formula  symmetry  system  functional  remark  result
Fe2GeO5  Pnnm  -  HSE06  -  volume 12.4 Å³ per atom
U3Si  P63/mmc  -  r²SCAN  -  largest atomic moment 0.78 μB; magnetisation 0.00 T; size of the spin polarisation at Fermi level 0.00 %; lead of parallel spins over the best other order -5 meV per magnetic atom
Mn2Fe6H  Fm-3m  -  r²SCAN  -  density 7.69 g/cm³; energy above competing phases 105 meV/atom; cohesive energy 4.00 eV/atom; states at Fermi level 0.42 per eV per atom
AgTcO(AsO4)  C2/c  -  r²SCAN  -  largest atomic moment 1.43 μB; magnetisation 0.00 T; lead of parallel spins over the best other order -248.5 meV per magnetic atom
Al2WO5  P2_1/c  -  r²SCAN  -  formation energy -2.80 eV per atom
Cd4NiO5  R-3m  -  r²SCAN+U  -  largest atomic moment 1.70 μB; magnetisation 0.00 T; lead of parallel spins over the best other order -2.2 meV per magnetic atom
MnCu2  Cmme  -  r²SCAN  -  calculated band gap 0.00 eV
FeAlGe2  P-3m1  -  r²SCAN  -  formation energy -0.06 eV per atom
Ba3Ca2O5  R-3m  -  r²SCAN  -  density 5.26 g/cm³; cohesive energy 5.30 eV/atom
CaMgTe2  R-3m  -  r²SCAN  -  volume 29.3 Å³ per atom
NaCrP2S6  P2_1/c  -  r²SCAN  -  shear modulus 9 GPa; Young's modulus 24 GPa
Na3Nb2Se6  P-31m  -  constrained RPA (on r²SCAN's bands without spin)  -  Hund's coupling J in the frontier d bands by constrained RPA 0.23 eV; ratio U/W of the frontier d bands by constrained RPA 1.25; repulsion U in the frontier d bands by constrained RPA 1.6 eV
cobalt monocarbide (CoC)  R-3m  -  r²SCAN+rVV10  the magnetic order is undecided  largest atomic moment 1.94 μB; magnetisation 1.00 T; size of the spin polarisation at Fermi level 39 %; lead of parallel spins over the best other order 0.0 meV per magnetic atom
Mn2Be  I4/mcm  -  r²SCAN  -  volume 11.7 Å³ per atom
B3P3N8  P31c  -  HSE06  -  Young's modulus in HSE06 469 GPa; shear modulus 194.9 GPa; bulk modulus 263 GPa
RbTiTe2  C2/m  (001) surface  r²SCAN  -  surface energy 0.11 J/m²